First-principles data

Within r2SCAN+rVV10, gamma-NaAsSe₂ is found to have a net magnetization of 0.00 Bohr magnetons per atom.
ε-bismuth trioxide (Pccn, no. 56) was studied in r2SCAN, where its net magnetization equals 0.00 Bohr magnetons per atom.
Within r2SCAN, MgZr2O5 (Cmcm) is found to have a net magnetization of 0.00 Bohr magnetons per atom.
Within r2SCAN, Na2MgNb4O8 (P2/m) is found to have a net magnetization of 0.00 Bohr magnetons per atom.
Within PBEsol, cubic CoScTe (F-43m, no. 216) is found to have a net magnetization of 0.00 Bohr magnetons per atom.
C15 TiFe₂ was studied in r2SCAN, where its net magnetization equals 1.13 Bohr magnetons per atom.
Ca2Sc2Hf5Ni6Sn5Bi2Te2 (I-4m2) was studied in r2SCAN, where its net magnetization equals 0.00 Bohr magnetons per atom.
PbTi3O7 (P21/m) was studied in HSE06, where its net magnetization equals 0.00 Bohr magnetons per atom.
Within PBEsol, triclinic MnSiP₅ (P1, no. 1) is found to have a net magnetization of 0.00 Bohr magnetons per atom.
rhombohedral TlCu₃Re₆Te₃Se₃S₅ (R3c, no. 161) was studied in r2SCAN, where its net magnetization equals 0.00 Bohr magnetons per atom.
Sn2GeSi (P63mc) was studied in r2SCAN, where its net magnetization equals 0.00 Bohr magnetons per atom.
Within r2SCAN, trigonal Nb₆V₃O₁₁ (P-3m1, no. 164) is found to have a net magnetization of 0.00 Bohr magnetons per atom.